DFT results

We ran r2SCAN meta-GGA on Zr3AlN in Cmcm and found that its intermediate-to-maximum principal plasma frequency ratio is 0.58, its solar-weighted absorptance of a planar surface is 48 %, its light transmittance τv of a layer of thickness 10 nm under daylight illumination is 26 %, its plasmonic FOM (−Re ε/Im ε) at 800 nm is 0.00, its optical reflectance for 800 nm light is 51 % and its ΔR between polarizations at 800 nm is 0 points.
We ran r2SCAN meta-GGA on LiMgGa in Pnma and found that its intermediate-to-maximum principal plasma frequency ratio is 0.90, its solar-weighted absorptance of a planar surface is 34 %, its light transmittance τv of a layer of thickness 10 nm under daylight illumination is 11 %, its plasmonic FOM (−Re ε/Im ε) at 300 nm is 1.83, its optical reflectance for 300 nm light is 76 % and its ΔR between polarizations at 300 nm is 6 points.
When L21 TmPd2Sn is calculated with r2SCAN meta-GGA, the intermediate-to-maximum principal plasma frequency ratio is 1, the solar-weighted absorptance of a planar surface is 43 %, the light transmittance τv of a layer of thickness 10 nm under daylight illumination is 36 %, the plasmonic FOM (−Re ε/Im ε) at 633 nm is 0.48, the optical reflectance for 633 nm light is 60 % and the ΔR between polarizations at 633 nm is 0 points.
When Bi8Se in P-3m1 is calculated with r²SCAN+rVV10, the intermediate-to-maximum principal plasma frequency ratio is 1, the solar-weighted absorptance of a planar surface is 14 %, the light transmittance τv of a layer of thickness 10 nm under daylight illumination is 17 %, the plasmonic FOM (−Re ε/Im ε) at 633 nm is 2.04, the optical reflectance for 633 nm light is 87 % and the ΔR between polarizations at 633 nm is 0 points.
When SnBi8Se in I4 is calculated with r²SCAN+rVV10 (remark: only rough, in a semimetal), the intermediate-to-maximum principal plasma frequency ratio is 1.
We ran r2SCAN meta-GGA on Co3GeSi5 in P-3m1 and found that its intermediate-to-maximum principal plasma frequency ratio is 1, its solar-weighted absorptance of a planar surface is 43 %, its light transmittance τv of a layer of thickness 10 nm under daylight illumination is 53 %, its plasmonic FOM (−Re ε/Im ε) at 555 nm is 0.00, its optical reflectance for 555 nm light is 28 % and its ΔR between polarizations at 555 nm is 0 points.
When Mg2TiTaWN5 in P63mc is calculated with r2SCAN meta-GGA, the intermediate-to-maximum principal plasma frequency ratio is 1, the solar-weighted absorptance of a planar surface is 57 %, the light transmittance τv of a layer of thickness 10 nm under daylight illumination is 39 %, the plasmonic FOM (−Re ε/Im ε) at 633 nm is 0.00, the optical reflectance for 633 nm light is 34 % and the ΔR between polarizations at 633 nm is 27 points.
When Sc3SbTe2 in Immm is calculated with r²SCAN+rVV10, the intermediate-to-maximum principal plasma frequency ratio is 0.93, the solar-weighted absorptance of a planar surface is 59 %, the plasmonic FOM (−Re ε/Im ε) at 350 nm is 0.00, the optical reflectance for 350 nm light is 35 % and the ΔR between polarizations at 350 nm is 3 points.